Simulation summary

rhombohedral As2BeCsK2Rb [#160]; PET-MAD-S 1.6 (machine-learned potential); incompressibility 16 GPa
trigonal C2LaNSc2 [#164]; PBEsol; incompressibility 139 GPa
HfTiOS [P63mc]; PBEsol; incompressibility 189 GPa
TaRuIrCo [Pmmm]; PBEsol; incompressibility 310 GPa